Computed values

[HSE06@PBE] Li3N (P6/mmm), +1% biaxial strain in the (0001) plane, other dimensions held: computed bandgap energy = 2.05 eV [measured: unstrained Li3N (P6/mmm): band gap 2.2 eV (300 K)]